rubidium bisulfide (space group R3m, rhombohedral); optB86b-vdW; theoretical band gap: 3.0 eV